Calculated properties

compound & space group & method & result \\
\hline
C6H9ClN2O6S & P21, no. 4 & r2SCAN+rVV10 & electron m* at 12° relative to the c axis 1.9 mₑ; me* (12° from a*) 2.4 mₑ; effective mass of electrons along the crystallographic b axis 7.2 mₑ \\
SrCo3P3O12 & Imma, no. 74 & r2SCAN+U & a-axis electron effective mass 1.4 mₑ; electron mass parallel to the c-axis 2.1 mₑ \\
PbRbAs & P63mc, no. 186 & r2SCAN+rVV10 & me* in the ab plane 0.25 mₑ; electron mass parallel to the c-axis 0.53 mₑ \\
K3TiBr6 & P21/c & r2SCAN+U+rVV10 & electron effective mass me* at 7° from the (001) normal 15 mₑ; effective mass of electrons along the crystallographic b axis 24 mₑ; electron effective mass along a direction 7° from [100] 35 mₑ \\
Tl3B3S10 & P-1, no. 2 & DFT-r2SCAN & me* at 17° from [101] 0.53 mₑ; me* at 28° from [110] 0.73 mₑ; electron effective mass at 26° from the normal to the ac plane 2.1 mₑ \\
CaSiB2O6 & R-3, no. 148 & DFT-r2SCAN & me* in the ab plane 2.0 mₑ; electron mass parallel to the c-axis 2.7 mₑ \\
ThInTlCl6 & P-31c, no. 163 & r2SCAN+rVV10 & me* in the ab plane 23 mₑ; electron mass parallel to the c-axis 9.1 mₑ \\
In2Ca3N4 & C2/c, no. 15 & DFT-r2SCAN & electron effective mass me* at 12° from the (001) normal 0.18 mₑ; effective mass of electrons in the plane perpendicular to that direction 0.25 mₑ \\
ThBrCl3 & Cmcm & r2SCAN+rVV10 & electron mass parallel to the c-axis 2.0 mₑ; a-axis electron effective mass 2.4 mₑ; effective mass of electrons along the crystallographic b axis 18 mₑ \\
C40H24S2 & P-1 & r2SCAN+rVV10 & me* at 8° from b 0.46 mₑ; me* (24° from a*) 4.1 mₑ; electron effective mass me* at 13° from the (001) normal 20 mₑ \\
PdRb2Se2 & Immm, no. 71 & r2SCAN+rVV10 & a-axis electron effective mass 0.42 mₑ; effective mass of electrons along the crystallographic b axis 0.59 mₑ; electron mass parallel to the c-axis 9.3 mₑ \\
EuAl2Se2S2 & Cccm & r2SCAN+rVV10 & effective mass of electrons along the crystallographic b axis 0.46 mₑ; a-axis electron effective mass 0.50 mₑ; electron mass parallel to the c-axis 1.6 mₑ \\
ZrSc3K3S8 & R-3m, no. 166 & DFT-r2SCAN & me* in the ab plane 0.74 mₑ; electron mass parallel to the c-axis 1.5 mₑ \\
Na2Fr3F5 & I4/mmm, no. 139 & DFT-r2SCAN & me* in the ab plane 0.38 mₑ; electron mass parallel to the c-axis 0.41 mₑ \\
Rb2Nd(NO3)5·4H2O & Cc & DFT-r2SCAN & me* at 5° from [10−1] 42 mₑ \\
CeTeO5 & C2/c & DFT-r2SCAN & electron mass parallel to the c-axis 8.3 mₑ; effective mass of electrons along the crystallographic b axis 14 mₑ \\